Simulation summary

With HSE06, we obtain for Mg vacancy in AgMg2InS4 (I-42m) (remark: further charges may be stable) a (+2/0) defect level above the top of the valence band of 0.71 eV and a (+2/0) defect level below the bottom of the conduction band of 2.11 eV.
With r2SCAN+U, we obtain for CoEu2BaO5 (Immm, no. 71) a magnitude of the Co quadrupole coupling constant of 102 MHz and a Co NQR frequency ν_NQR (highest line) of 20.9 MHz.
Calculations on the Ag interstitial in amorphous Si3N4 (site average) with HSE06 (remark: this method failed its lab check in oxides; a learned potential made the glass; the carrier often lies away from the defect; often metastable) yield a (+3/+1) defect level above the top of the valence band of -0.06 eV and a (+3/+1) defect level below the bottom of the conduction band of 4.27 eV.
With r2SCAN with spin–orbit coupling, we obtain for Ga2NiFe6 (Immm, no. 71) a gallium orbital moment m_orb for S ∥ a of -0.002 Bohr magnetons and a Ga orbital moment for magnetization along the b axis of -0.001 Bohr magnetons.
Calculations on V on Zr's site in cubic BaZrO3 (Pm-3m) (in the growth that favours it most) with r2SCAN with HSE06 band edges yield a defect formation energy E^f for a mid-gap Fermi level of 0.55 eV.
With r2SCAN+U+rVV10, we obtain for FrMn(O2)Cl3 (Pcca) a computed smallest direct band-gap energy Eg,dir of 1.03 eV.
Calculations on Co4B6O13 (I-43m, no. 217) (evaluated at temperature T = 300 K) with r2SCAN+U yield a phonon frequency below which 50% of the heat is carried for a grain size of 100 nm of 116 cm⁻¹ and a phonon frequency below which 90% of the heat is carried for a grain size of 100 nm of 502 cm⁻¹.
With r2SCAN with HSE06 band edges, we obtain for a Nb dopant on a Ti site in Ti2BaO5 (Pnma, no. 62) (4c site (0.27, 0.25, 0.9)) a (+1/0) defect level above the top of the valence band of 4.00 eV and a donor ionization energy (+1/0) of 0.54 eV.
Calculations on Ga3Y10As3 (P-62m, no. 189) with r2SCAN yield an electron population outside the atomic regions per formula unit of 0.61.
With r2SCAN+rVV10, we obtain for GaPd2Ba2 (R-3m, no. 166) a magnitude of the Pd quadrupole coupling constant of 119 MHz, a Pd NQR frequency ν_NQR (highest line) of 35.7 MHz, a Vzz(Ga) of 8.13 ×10²¹ V/m², an asymmetry parameter of the electric field gradient at Ga of 0.00, a magnitude of the Ga quadrupole coupling constant of 33.6 MHz and a Ga NQR frequency ν_NQR (highest line) of 16.8 MHz.
With r2SCAN+rVV10 with HSE06 band edges, we obtain for a MgSe2(100)/bismuth oxybromide (001) junction (remark: this method missed its lab check) a conduction band offset ΔEc (positive if lower in the substrate) of 1.93 eV.
Calculations on Li (Im-3m, no. 229) with vdW-DF2 yield a single-crystal elastic constant C33 of 15.5 GPa.